Simulation summary

PBE0-D3(BJ) run on gaseous SbI finished: Sb-I bond distance, center to ligand = 2.682 angstrom, intrinsic atomic orbital charge on the central Sb = 0.15 e, central-atom Sb charge from Bader charge analysis = 0.34 e
ωB97X-D3(BJ) run on gaseous SbI2, name: antimony diiodide finished: centre-to-ligand Sb–I distance = 2.652 angstrom, θ_I-Sb-I = 99 °